Relaxed structures from a DFT study of Zn on Si's site near the interface of amorphous SiO2 on amorphous InGaZnO4

They can include metastable forms and reference structures, such as a clean host or a free molecule. Learned potentials proposed many of the starting structures, and made any amorphous part.

A periodic cell (Ga20In20O150Si34Zn21, net moment 2 μB), relaxed in r2SCAN:
245
Lattice="11 0 0 0 11 0 0 0 26.3236" pbc="T T T"
O 6.866 4.559 0.053
Si 9.277 10.092 0.116
O 4.686 10.31 0.136
O 7.587 9.993 0.195
O 9.737 0.572 0.388
O 6.686 1.912 0.385
O 1.542 7.499 0.52
Zn 8.82 2.163 0.606
O 4.606 3.788 0.569
Zn 0.474 5.805 0.558
Ga 6.239 0.183 0.726
O 2.139 2.529 0.732
O 2.026 10.439 0.828
In 5.393 5.824 0.967
O 9.584 6.05 1.019
O 6.676 7.466 1.153
O 9.978 9.083 1.204
Ga 0.9 8.777 1.894
Zn 3.004 3.908 1.983
In 8.658 7.571 1.955
O 9.058 3.311 2.13
In 1.892 1.045 2.209
O 1.091 4.785 2.18
O 6.048 10.839 2.5
Zn 4.597 9.424 2.647
O 4.294 5.445 2.711
Ga 10.695 3.682 2.837
O 2.676 8.499 2.825
O 5.988 2.924 3.146
O 10.932 7.547 3.109
O 0.7 10.279 3.2
O 0.443 2.079 3.31
O 3.504 10.967 3.334
O 3.138 2.556 3.436
Zn 7.857 2.619 3.439
Zn 3.648 7.042 3.742
O 8.137 8.571 3.698
Ga 5.567 4.578 3.82
Zn 7.452 10.349 3.807
O 7.023 5.712 3.94
Zn 0.825 5.983 3.853
In 5.059 1.253 3.985
O 8.555 0.931 4.134
O 5.112 8.285 4.216
Ga 2.251 9.871 4.152
O 10.375 4.631 4.464
In 10.629 0.67 4.63
In 9.95 8.275 4.818
Zn 6.822 7.472 4.874
O 2.403 6.2 4.951
Ga 2.556 2.219 5.166
O 6.251 10.941 5.284
O 1.704 0.586 5.436
In 8.428 5.027 5.406
O 7.333 3.243 5.524
O 4.77 4.623 5.486
O 2.633 9.067 5.722
O 10.072 10.036 5.822
O 4.255 1.869 5.885
O 8.629 7.029 5.949
Zn 5.04 9.369 5.894
In 7.947 1.269 6.237
O 10.102 1.972 6.247
O 1.88 3.58 6.248
Zn 10.906 3.763 6.243
O 0.187 7.191 6.167
Ga 3.134 5.002 6.279
Ga 1.918 7.582 6.538
Ga 5.697 3.591 6.752
O 6.246 8.014 6.865
O 9.52 4.828 7.312
In 2.109 10.571 7.304
O 6.246 1.924 7.517
O 2.925 6.365 7.472
Ga 9.97 6.733 7.519
O 4.307 10.169 7.517
Ga 4.667 0.983 7.589
O 6.671 4.979 7.659
Ga 7.483 8.951 7.837
Zn 10.026 9.992 7.756
O 7.977 10.775 7.843
O 4.057 3.938 7.952
Zn 10.515 1.806 8.211
O 1.655 8.709 8.226
O 2.949 1.299 8.296
Zn 5.764 6.67 8.367
O 9.19 8.287 8.353
O 0.392 0.116 8.461
O 8.647 2.261 8.489
Ga 2.497 3.049 8.565
Ga 7.998 4.014 8.594
O 0.669 3.334 8.804
O 0.273 6.311 8.866
Ga 7.207 1.168 9.201
In 2.274 6.981 9.416
O 4.361 7.577 9.44
O 5.389 0.562 9.543
O 6.811 8.854 9.557
Ga 10.793 4.749 9.653
In 4.779 9.539 9.688
O 6.652 3.207 9.826
Zn 4.929 4.21 9.813
O 8.947 4.859 9.956
Zn 1.068 9.72 9.986
O 3.153 3.031 10.385
O 6.219 6 10.438
O 3.451 5.575 10.586
In 8.513 9.04 10.719
O 10.308 10.107 10.744
O 2.939 10.289 10.702
O 8.023 0.601 10.901
In 3.763 1.172 10.903
O 1.465 8.052 11.121
Ga 7.86 5.721 11.23
O 0.559 4.964 11.348
Ga 4.739 6.753 11.332
Ga 9.971 0.731 11.528
O 9.68 2.547 11.498
In 7.557 2.662 11.648
Zn 2.408 4.334 11.607
O 8.978 7.115 11.653
O 1.012 1.323 12.048
O 5.539 1.973 11.99
O 4.691 8.582 11.955
In 0.249 6.874 12.399
O 7.468 9.264 12.549
Zn 10.498 3.808 12.594
O 7.532 4.547 12.599
In 2.677 9.065 12.729
O 0.988 2.282 12.963
O 3.535 0.978 13.134
O 4.615 6.075 13.097
Zn 7.793 0.079 13.19
O 9.784 0.076 13.342
Si 5.125 1.319 13.414
O 2.614 4.396 13.54
O 2.151 7.008 13.502
Zn 8.466 7.86 13.528
O 10.313 8.395 13.516
Ga 5.707 9.058 13.47
O 10.321 5.36 13.68
O 1.253 10.141 13.734
O 5.906 10.941 13.689
O 7.74 2.012 13.762
Si 3.255 5.889 13.945
Si 10.718 9.876 14.063
In 2.798 2.518 14.402
O 5.044 2.505 14.54
In 6.754 3.821 14.453
O 6.683 7.826 14.477
O 4.07 9.17 14.541
Zn 9.188 2.115 14.992
Si 9.677 5.319 15.178
O 8.801 3.981 15.337
O 8.639 6.589 15.355
O 6.246 5.368 15.588
O 3.47 5.83 15.553
O 10.174 9.82 15.603
Si 7.001 6.756 15.658
Si 4.097 9.71 16.085
O 2.023 2.122 16.162
O 10.927 5.455 16.174
O 10.152 1.341 16.293
O 5.429 10.611 16.294
O 2.802 10.597 16.468
O 7.961 10.88 16.639
Si 9.603 10.895 16.683
O 4.377 3.771 16.988
Si 3.62 5.205 17.036
O 6.693 7.422 17.092
O 4.249 8.496 17.138
Si 2.473 1.009 17.227
Si 6.526 0.246 17.282
O 6.292 1.869 17.309
O 2.114 4.99 17.618
Si 0.548 5.409 17.654
Si 4.957 2.587 17.926
Si 5.295 7.539 17.915
O 3.818 1.453 18.038
O 4.504 6.133 18.032
O 10.072 10.522 18.191
O 0.45 6.905 18.288
O 1.351 0.828 18.355
O 10.647 4.383 18.516
O 6.362 10.67 18.792
Si 10.943 0.565 19.075
O 10.075 1.917 19.294
O 5.772 8.14 19.346
O 5.368 3.168 19.377
O 2.507 8.03 19.596
Si 1.057 7.302 19.725
Si 10.368 3.42 19.78
Si 5.792 9.67 19.926
O 4.231 9.928 20.299
O 3.127 4.022 20.434
O 0.091 8.31 20.541
O 0.246 10.944 20.525
O 1.249 5.932 20.551
O 0.683 3.381 20.717
Si 4.708 3.859 20.669
O 9.126 3.99 20.671
Si 3.26 8.76 20.844
O 5.297 5.352 20.885
Si 1.75 4.51 21.102
O 6.617 9.841 21.293
Si 0.558 9.629 21.381
O 4.015 7.612 21.711
O 2.128 9.471 21.745
O 4.964 2.975 21.994
Si 5 6.392 22.085
Si 8.812 3.928 22.257
O 7.531 2.996 22.535
O 6.436 6.988 22.463
O 1.905 4.699 22.693
O 8.857 8.024 22.842
O 10.8 9.756 22.779
Si 6.705 10.376 22.834
O 8.509 5.397 22.915
O 6.036 0.841 22.986
Si 6.09 2.442 23.021
O 10.146 3.417 23.008
O 8.299 10.588 23.111
Si 7.835 6.845 23.214
O 4.354 5.539 23.329
Si 9.385 9.444 23.439
Si 2.902 5.048 23.902
O 6.049 9.367 23.888
O 5.752 2.974 24.516
Si 10.543 3.441 24.582
O 2.357 6.342 24.732
O 0.707 2.35 24.834
O 2.947 3.683 24.786
O 7.583 6.866 24.826
O 9.621 9.374 25.026
O 2.952 0.916 25.148
O 2.81 9.091 25.092
O 10.886 4.932 25.17
O 9.102 3.18 25.324
Si 2.215 2.369 25.441
In 8.696 5.261 25.705
Si 2.746 7.576 25.717
In 6.21 8.427 25.66
Si 3.103 10.474 25.927
Si 5.917 3.246 26.104
O 4.302 7.29 26.197

A periodic cell (Ga20In20O150Si34Zn21), relaxed in r2SCAN:
245
Lattice="11 0 0 0 11 0 0 0 26.3236" pbc="T T T"
O 6.871 4.567 0.034
Si 9.285 10.1 0.127
O 4.712 10.307 0.092
O 7.595 9.995 0.199
O 9.736 0.577 0.432
O 6.686 1.916 0.376
O 1.535 7.499 0.516
Zn 8.81 2.17 0.614
O 4.616 3.795 0.558
Zn 0.454 5.806 0.587
Ga 6.244 0.186 0.721
O 2.154 2.53 0.723
O 2.053 10.449 0.804
In 5.395 5.822 0.959
O 9.553 6.042 1.019
O 6.657 7.477 1.163
O 9.976 9.071 1.201
In 8.641 7.581 1.938
Ga 0.899 8.756 1.898
Zn 2.983 3.909 1.981
In 1.871 1.036 2.19
O 9.017 3.279 2.17
O 1.055 4.767 2.198
O 6.032 10.828 2.486
O 4.281 5.435 2.694
Zn 4.585 9.416 2.667
O 2.677 8.49 2.82
Ga 10.662 3.662 2.853
O 5.971 2.894 3.149
O 10.931 7.512 3.093
O 0.703 10.279 3.142
O 0.414 2.056 3.297
O 3.485 10.958 3.31
O 3.112 2.555 3.426
Zn 7.832 2.555 3.476
Zn 3.631 7.031 3.746
O 8.139 8.578 3.691
Ga 5.536 4.551 3.809
Zn 7.386 10.325 3.844
O 6.995 5.68 3.918
Zn 0.791 5.949 3.906
In 5.013 1.242 3.984
Ga 2.223 9.878 4.147
O 8.534 0.873 4.204
O 5.106 8.261 4.218
O 10.331 4.588 4.483
In 10.623 0.65 4.631
In 9.948 8.229 4.8
O 2.401 6.177 4.942
Zn 6.799 7.445 4.869
Ga 2.531 2.24 5.164
O 6.146 10.918 5.259
O 1.724 0.584 5.381
In 8.383 4.997 5.391
O 7.289 3.208 5.535
O 4.748 4.631 5.473
O 2.603 9.035 5.696
O 10.474 9.914 5.783
O 4.239 1.925 5.88
O 8.584 7.01 5.882
Zn 4.991 9.341 5.92
O 0.173 7.059 6.11
O 1.833 3.605 6.214
In 7.924 1.281 6.305
O 10.113 1.916 6.276
Zn 10.863 3.717 6.295
Ga 3.117 4.999 6.295
Ga 1.877 7.561 6.536
Ga 5.619 3.554 6.743
O 6.181 7.95 6.881
O 9.45 4.817 7.296
In 1.972 10.527 7.255
O 6.14 1.868 7.529
O 2.952 6.389 7.466
Ga 9.972 6.688 7.501
O 4.213 10.156 7.513
O 8.084 10.584 7.526
Ga 4.511 0.976 7.595
O 6.605 4.942 7.652
Zn 9.98 9.914 7.665
Ga 7.474 8.86 7.813
O 3.988 3.927 7.927
O 2.756 1.303 8.152
O 1.583 8.661 8.192
Zn 10.4 1.729 8.294
O 9.177 8.195 8.287
O 8.515 2.253 8.391
Zn 5.687 6.635 8.379
O 0.292 0.037 8.487
Ga 2.423 3.037 8.561
Ga 7.969 4.04 8.582
O 0.583 3.3 8.784
O 0.303 6.24 8.797
Ga 6.889 1.417 9.27
In 2.26 6.966 9.427
O 5.102 0.668 9.543
O 4.334 7.61 9.474
O 6.782 8.985 9.528
Ga 10.777 4.74 9.661
In 4.72 9.594 9.691
O 6.615 3.251 9.872
Zn 4.856 4.181 9.866
O 8.938 4.808 9.972
Zn 0.961 9.688 9.983
O 3.157 3.041 10.33
O 6.229 6.044 10.421
O 3.446 5.572 10.62
O 7.779 0.635 10.679
O 2.846 10.234 10.713
In 8.342 9.527 10.765
O 10.302 10.204 10.917
In 3.495 1.166 11.035
O 1.399 8.036 11.091
Ga 7.865 5.739 11.242
O 0.536 5.01 11.328
Ga 4.75 6.79 11.328
Zn 2.368 4.293 11.648
O 9.697 2.4 11.704
In 7.599 2.543 11.725
O 8.934 7.167 11.665
O 1.245 1.379 11.819
Ga 10.47 0.748 11.881
O 4.728 8.659 11.948
O 5.527 1.975 12.011
In 0.174 6.897 12.383
Zn 10.604 3.777 12.607
O 7.512 4.493 12.557
O 1.29 2.56 12.7
In 2.672 9.046 12.72
O 7.522 9.446 12.664
O 4.64 6.178 13.105
O 3.555 0.922 13.196
Si 5.131 1.342 13.44
O 2.148 7.041 13.474
Zn 8.456 7.896 13.459
Ga 5.707 9.139 13.49
Zn 7.895 0.101 13.641
O 9.886 0.068 13.558
O 2.689 4.462 13.579
O 10.323 8.363 13.633
O 10.317 5.346 13.68
O 5.936 0.001 13.815
O 1.296 10.08 13.825
O 7.776 2.041 13.895
Si 3.28 5.958 13.952
Si 10.783 9.805 14.223
In 2.747 2.534 14.365
In 6.726 3.866 14.433
O 6.692 7.863 14.432
O 5.019 2.552 14.537
O 4.079 9.184 14.557
Zn 9.197 2.241 15.183
Si 9.676 5.378 15.18
O 8.641 6.646 15.348
O 8.772 4.067 15.402
O 6.244 5.422 15.565
O 3.493 5.934 15.566
Si 7.003 6.808 15.627
O 10.249 9.767 15.767
O 2.01 2.145 16.149
Si 4.082 9.722 16.1
O 10.931 5.516 16.173
O 5.425 10.597 16.347
O 10.174 1.326 16.37
O 2.796 10.624 16.477
O 7.967 10.889 16.612
Si 9.616 10.886 16.762
O 4.384 3.811 16.969
Si 3.637 5.252 17.024
O 6.676 7.487 17.053
Si 2.458 1.04 17.22
O 4.21 8.51 17.161
Si 6.534 0.26 17.291
O 6.289 1.882 17.299
O 2.128 5.033 17.605
Si 0.565 5.462 17.646
Si 4.952 2.619 17.904
Si 5.294 7.57 17.905
O 3.803 1.497 18.03
O 4.53 6.152 18.042
O 1.333 0.847 18.349
O 0.479 6.954 18.291
O 10.017 10.564 18.299
O 10.662 4.438 18.517
O 6.416 10.704 18.812
Si 10.943 0.618 19.117
O 10.083 1.978 19.327
O 5.794 8.169 19.332
O 5.374 3.198 19.356
O 2.542 8.071 19.604
Si 1.087 7.354 19.725
Si 10.383 3.486 19.789
Si 5.832 9.69 19.927
O 4.276 9.96 20.315
O 3.145 4.07 20.427
O 0.126 8.375 20.532
O 0.286 0.017 20.569
O 1.27 5.989 20.564
O 0.7 3.437 20.72
Si 4.726 3.886 20.653
O 9.149 4.067 20.691
O 5.326 5.372 20.888
Si 3.296 8.794 20.853
Si 1.772 4.561 21.099
O 6.662 9.839 21.295
Si 0.596 9.679 21.392
O 4.044 7.636 21.718
O 2.166 9.51 21.754
O 4.979 2.991 21.974
Si 5.024 6.411 22.086
Si 8.829 3.962 22.273
O 7.544 3.029 22.527
O 6.463 7.002 22.465
O 1.925 4.728 22.691
O 10.834 9.774 22.793
Si 6.737 10.391 22.828
O 8.885 8.041 22.86
O 6.064 0.857 22.961
Si 6.105 2.458 23.001
O 10.158 3.432 23.019
O 8.527 5.413 22.983
O 8.329 10.61 23.114
Si 7.851 6.877 23.236
O 4.376 5.559 23.334
Si 9.415 9.468 23.445
Si 2.924 5.061 23.9
O 6.078 9.386 23.885
O 5.761 2.978 24.501
Si 10.556 3.445 24.592
O 2.37 6.343 24.738
O 0.722 2.354 24.834
O 2.963 3.689 24.776
O 7.584 6.907 24.847
O 9.649 9.407 25.032
O 2.975 0.926 25.128
O 2.818 9.089 25.08
O 10.894 4.936 25.187
O 9.117 3.179 25.336
Si 2.234 2.374 25.431
In 8.699 5.269 25.674
Si 2.746 7.581 25.718
In 6.194 8.45 25.664
Si 3.121 10.48 25.903
Si 5.923 3.252 26.088
O 4.3 7.298 26.21

A periodic cell (Ga20In20O150Si34Zn21, charge +3, net moment 1 μB), relaxed in r2SCAN:
245
Lattice="11 0 0 0 11 0 0 0 26.3236" pbc="T T T"
O 6.875 4.554 0.03
Si 9.246 10.104 0.129
O 7.559 9.993 0.219
O 4.613 10.285 0.272
O 6.667 1.916 0.367
O 9.693 0.576 0.492
Zn 0.466 5.801 0.534
O 1.534 7.486 0.53
Zn 8.782 2.183 0.598
O 4.612 3.804 0.569
Ga 6.213 0.192 0.711
O 2.134 2.532 0.732
O 1.939 10.417 0.83
In 5.399 5.822 0.933
O 9.561 5.998 1.025
O 6.675 7.462 1.155
O 9.965 9.08 1.198
In 8.658 7.559 1.93
Ga 0.886 8.796 1.855
Zn 3.007 3.911 1.951
In 1.848 1.055 2.186
O 9.04 3.278 2.168
O 1.081 4.788 2.18
Zn 4.542 9.477 2.515
O 6.036 10.898 2.502
O 4.292 5.475 2.696
Ga 10.692 3.696 2.838
O 2.663 8.519 2.806
O 10.919 7.554 3.091
O 5.983 2.952 3.154
O 0.67 10.275 3.22
O 0.426 2.087 3.316
O 3.468 10.996 3.292
O 3.131 2.583 3.434
Zn 7.833 2.621 3.478
Zn 3.651 7.076 3.695
O 8.149 8.6 3.669
Ga 5.547 4.608 3.802
Zn 0.827 6.003 3.823
Zn 7.412 10.35 3.781
In 5.016 1.283 3.941
O 7.008 5.735 3.936
Ga 2.246 9.883 4.125
O 8.514 0.926 4.171
O 5.107 8.351 4.154
O 10.357 4.652 4.457
In 10.63 0.668 4.627
Zn 6.816 7.515 4.806
In 9.968 8.303 4.794
O 2.4 6.248 4.938
Ga 2.547 2.244 5.16
O 6.213 10.945 5.245
O 1.708 0.607 5.435
In 8.413 5.056 5.385
O 7.341 3.252 5.526
O 4.765 4.647 5.477
O 2.676 9.101 5.701
Zn 4.979 9.393 5.844
O 10.081 10.047 5.83
O 4.261 1.912 5.878
O 8.637 7.057 5.912
O 10.127 1.978 6.235
O 1.865 3.629 6.206
Zn 10.892 3.78 6.225
Ga 3.119 5.021 6.233
O 0.22 7.235 6.166
In 7.975 1.294 6.268
Ga 1.968 7.603 6.511
Ga 5.663 3.565 6.722
O 6.193 8.026 6.797
O 9.492 4.851 7.288
In 2.079 10.584 7.289
O 3.147 6.448 7.409
O 6.226 1.908 7.5
Ga 9.974 6.751 7.482
O 4.32 10.176 7.497
Ga 4.634 0.992 7.589
O 6.587 4.968 7.664
Zn 9.963 9.985 7.765
O 7.932 10.739 7.805
Ga 7.432 8.895 7.851
O 4.038 3.942 7.976
Zn 5.376 6.635 8.023
Zn 10.523 1.8 8.207
O 1.703 8.711 8.211
O 2.912 1.304 8.262
O 9.155 8.259 8.327
O 8.634 2.259 8.4
O 0.36 0.084 8.473
Ga 2.503 3.049 8.611
Ga 7.979 4.024 8.557
O 0.67 3.33 8.786
O 0.331 6.284 8.789
Ga 7.168 1.179 9.143
In 2.278 7 9.4
O 5.342 0.579 9.547
O 4.377 7.574 9.455
Ga 10.807 4.758 9.621
O 6.78 8.878 9.575
In 4.762 9.55 9.732
O 6.69 3.151 9.817
Zn 4.978 4.234 9.809
O 8.954 4.852 9.919
Zn 1.052 9.741 9.999
O 3.144 3.038 10.42
O 3.348 5.615 10.618
O 6.128 5.819 10.561
O 10.26 10.052 10.745
O 7.972 0.565 10.793
In 8.417 9.055 10.786
O 2.928 10.355 10.779
In 3.815 1.216 10.987
O 1.472 8.082 11.103
Ga 7.83 5.7 11.181
Ga 4.706 6.744 11.336
O 0.475 4.946 11.357
Ga 9.758 0.614 11.521
O 9.766 2.436 11.513
In 7.568 2.55 11.639
Zn 2.347 4.33 11.643
O 8.867 7.128 11.65
O 4.715 8.6 11.943
O 5.571 2.003 12.036
In 0.294 6.888 12.394
O 1.066 1.607 12.53
Zn 10.039 4.03 12.484
O 7.874 4.449 12.564
In 2.693 9.059 12.748
O 7.503 9.36 12.676
O 4.63 6.113 13.113
O 3.518 1.241 13.267
O 9.783 0.037 13.351
Si 5.13 1.38 13.471
O 0.798 2.207 13.545
O 2.166 7.017 13.496
Zn 8.465 7.841 13.55
O 10.314 8.374 13.493
Ga 5.706 9.067 13.489
O 2.667 4.388 13.568
Zn 7.819 0.036 13.687
O 10.365 5.456 13.699
O 1.252 10.128 13.718
O 5.869 10.977 13.728
O 7.899 2.01 13.797
Si 3.273 5.91 13.952
Si 10.729 9.839 14.067
In 6.968 3.827 14.479
O 6.677 7.817 14.486
O 4.069 9.168 14.539
O 5.269 2.548 14.609
In 3.171 2.834 14.84
Zn 9.388 2.183 15.025
Si 9.764 5.407 15.209
O 8.949 4.019 15.356
O 8.656 6.615 15.368
O 6.29 5.348 15.547
O 3.472 5.811 15.562
O 10.15 9.782 15.598
Si 7.015 6.754 15.67
Si 4.089 9.671 16.108
O 1.979 2.03 16.17
O 0.007 5.56 16.19
O 10.232 1.275 16.305
O 5.412 10.588 16.311
O 2.786 10.524 16.517
O 7.943 10.929 16.526
Si 9.592 10.862 16.688
O 4.277 3.72 16.906
Si 3.61 5.224 17.067
O 6.719 7.394 17.108
O 4.27 8.425 17.116
Si 6.521 0.24 17.278
Si 2.431 0.935 17.264
O 6.253 1.859 17.323
O 2.121 5.027 17.663
Si 0.556 5.47 17.702
Si 4.912 2.572 17.928
Si 5.325 7.512 17.937
O 3.782 1.435 18.045
O 4.567 6.079 18.038
O 9.977 10.521 18.217
O 0.454 6.955 18.336
O 1.306 0.741 18.378
O 10.631 4.42 18.501
O 6.433 10.636 18.776
Si 10.877 0.565 19.094
O 10.052 1.953 19.247
O 5.311 3.259 19.321
O 5.787 8.129 19.356
O 2.521 8.034 19.637
Si 10.35 3.447 19.765
Si 1.059 7.335 19.782
Si 5.819 9.665 19.926
O 4.256 9.951 20.257
O 3.099 4.059 20.437
O 1.216 5.953 20.595
O 0.103 8.353 20.588
O 0.145 10.984 20.562
O 0.663 3.393 20.701
Si 4.682 3.92 20.653
O 9.116 4.019 20.668
O 5.262 5.414 20.874
Si 3.27 8.817 20.855
Si 1.72 4.521 21.117
O 6.618 9.83 21.307
Si 0.555 9.686 21.408
O 2.141 9.579 21.719
O 4.024 7.69 21.758
O 4.972 3.012 21.953
Si 4.983 6.438 22.094
Si 8.811 3.947 22.253
O 7.528 3.026 22.542
O 6.432 7.001 22.49
O 1.879 4.676 22.713
O 10.822 9.786 22.826
Si 6.7 10.403 22.835
O 6.024 0.866 22.95
O 8.862 8.053 22.852
Si 6.08 2.465 22.99
O 10.14 3.414 23.006
O 8.526 5.411 22.951
O 8.293 10.615 23.114
Si 7.846 6.868 23.209
O 4.332 5.561 23.325
Si 9.387 9.48 23.44
Si 2.897 5.035 23.899
O 6.03 9.433 23.928
O 5.727 2.983 24.494
Si 10.549 3.421 24.568
O 0.709 2.334 24.837
O 2.957 3.667 24.788
O 2.347 6.307 24.767
O 7.599 6.893 24.832
O 9.6 9.423 25.036
O 2.796 9.077 25.109
O 2.952 0.896 25.185
O 10.873 4.921 25.166
O 9.115 3.163 25.334
Si 2.22 2.36 25.435
In 8.697 5.263 25.646
In 6.227 8.411 25.639
Si 2.741 7.558 25.721
Si 3.057 10.452 25.953
Si 5.907 3.253 26.072
O 4.303 7.295 26.204

A periodic cell (Ga20In20O150Si34Zn21, charge +1, net moment 1 μB), relaxed in r2SCAN:
245
Lattice="11 0 0 0 11 0 0 0 26.3236" pbc="T T T"
O 6.875 4.561 0.066
Si 9.279 10.106 0.126
O 7.587 9.993 0.216
O 4.676 10.303 0.178
O 9.732 0.582 0.429
O 6.681 1.916 0.398
O 1.545 7.5 0.534
Zn 8.814 2.177 0.606
O 4.612 3.799 0.578
Zn 0.465 5.813 0.558
Ga 6.24 0.186 0.732
O 2.145 2.531 0.743
O 2.012 10.434 0.842
In 5.396 5.827 0.96
O 9.57 6.058 1.016
O 6.659 7.48 1.168
O 9.985 9.091 1.209
In 8.649 7.59 1.931
Ga 0.907 8.79 1.886
Zn 3.009 3.912 1.98
O 9.062 3.312 2.144
In 1.889 1.051 2.212
O 1.089 4.79 2.185
O 6.048 10.851 2.511
Zn 4.595 9.437 2.638
O 4.304 5.455 2.715
Ga 10.7 3.685 2.841
O 2.694 8.508 2.828
O 10.948 7.556 3.108
O 5.989 2.924 3.162
O 0.703 10.283 3.211
O 0.452 2.086 3.324
O 3.502 10.979 3.34
O 3.142 2.568 3.444
Zn 7.857 2.617 3.437
Zn 3.659 7.051 3.746
O 8.143 8.583 3.683
Ga 5.564 4.58 3.823
Zn 0.833 5.99 3.849
Zn 7.453 10.356 3.811
O 7.02 5.711 3.943
In 5.056 1.257 3.993
O 8.555 0.937 4.151
O 5.122 8.298 4.225
Ga 2.256 9.874 4.153
O 10.377 4.637 4.467
In 10.634 0.675 4.633
In 9.956 8.283 4.802
O 2.409 6.207 4.95
Zn 6.831 7.48 4.867
Ga 2.556 2.227 5.17
O 6.252 10.95 5.288
O 1.707 0.595 5.446
In 8.431 5.028 5.397
O 7.334 3.252 5.532
O 4.771 4.631 5.491
O 2.627 9.074 5.724
O 10.072 10.039 5.815
O 4.255 1.88 5.891
O 8.627 7.031 5.914
Zn 5.05 9.377 5.902
In 7.954 1.284 6.246
O 10.113 1.98 6.245
O 1.881 3.592 6.25
Zn 10.908 3.772 6.246
O 0.187 7.198 6.153
Ga 3.135 5.011 6.282
Ga 1.916 7.588 6.535
Ga 5.694 3.596 6.755
O 6.253 8.024 6.883
O 9.517 4.843 7.301
In 2.106 10.577 7.308
O 6.241 1.931 7.517
O 2.93 6.378 7.47
Ga 9.971 6.741 7.504
O 4.301 10.176 7.515
Ga 4.661 0.99 7.597
O 6.661 4.982 7.67
Zn 10.03 9.988 7.751
O 7.973 10.78 7.834
Ga 7.488 8.957 7.86
O 4.054 3.946 7.957
Zn 10.514 1.813 8.213
O 1.644 8.717 8.223
O 2.938 1.309 8.294
O 9.193 8.288 8.312
Zn 5.755 6.675 8.371
O 0.383 0.12 8.459
O 8.643 2.277 8.454
Ga 2.496 3.06 8.571
Ga 7.992 4.023 8.602
O 0.667 3.345 8.808
O 0.278 6.314 8.848
Ga 7.202 1.189 9.193
In 2.267 6.996 9.413
O 4.359 7.593 9.441
O 5.375 0.573 9.536
O 6.814 8.868 9.58
Ga 10.786 4.766 9.652
In 4.776 9.552 9.695
O 6.661 3.195 9.833
Zn 4.936 4.213 9.822
O 8.941 4.886 9.947
Zn 1.052 9.727 9.996
O 3.158 3.044 10.388
O 6.19 5.982 10.43
O 3.426 5.592 10.579
O 2.933 10.296 10.697
O 8.03 0.593 10.842
In 8.456 9.147 10.797
O 10.302 10.117 10.762
In 3.747 1.179 10.909
O 1.459 8.061 11.119
Ga 7.841 5.73 11.229
Ga 4.723 6.76 11.334
O 0.537 4.977 11.35
O 9.654 2.552 11.511
Ga 9.948 0.738 11.552
Zn 2.393 4.347 11.607
In 7.54 2.626 11.674
O 8.91 7.159 11.655
O 0.988 1.339 12.04
O 5.533 1.955 11.988
O 4.697 8.596 11.959
In 0.24 6.889 12.403
Zn 10.466 3.827 12.601
O 7.517 4.537 12.584
O 7.474 9.345 12.641
In 2.674 9.065 12.741
O 0.971 2.301 12.95
O 3.513 0.999 13.13
O 4.601 6.069 13.088
O 9.78 0.08 13.359
Si 5.1 1.337 13.423
Zn 7.811 0.085 13.48
O 2.59 4.405 13.536
O 2.145 7.017 13.497
Zn 8.45 7.862 13.543
O 10.303 8.401 13.514
Ga 5.691 9.085 13.491
O 10.296 5.388 13.68
O 1.248 10.145 13.732
O 5.879 10.971 13.748
O 7.748 2.041 13.813
Si 3.244 5.892 13.946
Si 10.718 9.876 14.073
In 2.773 2.535 14.413
O 5.022 2.543 14.522
In 6.734 3.853 14.454
O 6.647 7.816 14.462
O 4.052 9.181 14.546
Zn 9.188 2.196 15.075
Si 9.667 5.367 15.189
O 8.78 4.037 15.357
O 8.622 6.632 15.359
O 3.463 5.829 15.549
O 6.238 5.383 15.609
O 10.164 9.818 15.609
Si 6.978 6.779 15.667
Si 4.072 9.715 16.098
O 2.003 2.136 16.169
O 10.92 5.495 16.177
O 10.164 1.336 16.299
O 5.415 10.593 16.319
O 2.783 10.615 16.464
O 7.947 10.899 16.602
Si 9.594 10.897 16.688
O 4.363 3.774 16.987
Si 3.61 5.209 17.039
O 6.664 7.461 17.087
O 4.204 8.493 17.142
Si 2.453 1.021 17.235
Si 6.517 0.247 17.288
O 6.274 1.869 17.307
O 2.103 5.001 17.615
Si 0.541 5.431 17.662
Si 4.942 2.593 17.932
Si 5.268 7.553 17.921
O 3.8 1.462 18.044
O 4.497 6.136 18.031
O 10.038 10.536 18.203
O 0.451 6.922 18.302
O 1.325 0.834 18.355
O 10.634 4.4 18.513
O 6.383 10.674 18.8
Si 10.918 0.58 19.084
O 10.056 1.938 19.298
O 5.752 8.152 19.349
O 5.36 3.179 19.378
O 2.51 8.043 19.612
Si 1.06 7.316 19.741
Si 10.358 3.441 19.783
Si 5.791 9.681 19.933
O 4.232 9.951 20.303
O 3.121 4.027 20.439
O 0.225 10.96 20.532
O 1.249 5.944 20.565
O 0.093 8.324 20.555
O 0.675 3.394 20.715
Si 4.704 3.874 20.671
O 9.125 4.02 20.685
O 5.283 5.371 20.885
Si 3.26 8.784 20.855
Si 1.746 4.517 21.108
O 6.612 9.841 21.305
Si 0.554 9.649 21.388
O 4.017 7.639 21.729
O 2.126 9.502 21.749
O 4.968 2.995 21.999
Si 4.993 6.408 22.09
Si 8.815 3.94 22.27
O 7.536 3.006 22.546
O 6.436 6.992 22.472
O 1.901 4.696 22.701
O 10.798 9.772 22.789
Si 6.698 10.388 22.841
O 8.857 8.032 22.863
O 6.031 0.853 22.988
Si 6.092 2.454 23.022
O 10.152 3.424 23.016
O 8.511 5.401 22.96
O 8.29 10.596 23.125
Si 7.831 6.856 23.227
O 4.349 5.553 23.336
Si 9.384 9.459 23.446
Si 2.902 5.048 23.905
O 6.034 9.389 23.905
O 5.755 2.982 24.523
Si 10.546 3.441 24.587
O 2.354 6.334 24.75
O 2.95 3.683 24.795
O 7.571 6.883 24.843
O 0.708 2.349 24.85
O 9.624 9.397 25.036
O 2.81 9.09 25.106
O 2.956 0.914 25.17
O 10.885 4.932 25.183
O 9.102 3.183 25.327
Si 2.219 2.37 25.448
In 8.697 5.266 25.685
Si 2.746 7.573 25.724
In 6.205 8.433 25.661
Si 3.098 10.47 25.942
Si 5.92 3.252 26.107
O 4.302 7.292 26.206
